Calculated properties

| compound | system | functional | remark | shear domain wall energy γ$_{DW}$ from the Frenkel-Kontorova model [eV/nm] | tensile domain-wall energy per unit length in the FK model [eV/nm] | tensile domain-wall width w from the Frenkel-Kontorova (FK) model [nm] |
|---|---|---|---|---|---|---|
| a bilayer of α-In2Se3-type Al2Te3 (fourfold side up) on α-In2Se3-type Al2Te3 (fourfold side down) sliding from AbBcA BaCcB to AbBcA CbAaC stacking | sites lettered from the bottom, anions in capitals | optB86b-vdW | not checked against measurements; sensitive to the choice of valence shells | 0.746 | 1.302 | 6.70 |
| an antiparallel bilayer of CdI2-type PbCl2 sliding from AbC AcB to AbC BaC stacking | sites lettered from the bottom, anions in capitals | optB86b-vdW | not checked against measurements | 0.436 | 0.716 | 3.08 |
| bilayer of α-In$_2$Se$_3$-type Al$_2$Se$_3$, upper layer fourfold side up and lower layer fourfold side down, sliding from AbBcA BaCcB to AbBcA CbAaC stacking | sites lettered from the bottom, anions in capitals | optB86b-vdW | not checked against measurements; sensitive to the choice of valence shells | 0.740 | 1.257 | 7.67 |
| bilayer of WSiGeN4 (N-Si-N-W-N-Ge-N from the bottom) on WSiGeN4 (N-Ge-N-W-N-Si-N from the bottom) sliding from AbBcBbA BcCaCcB to AbBcBbA CaAbAaC stacking | sites lettered from the bottom, anions in capitals | rev-vdW-DF2 | not checked against measurements | 1.585 | 2.658 | 11.45 |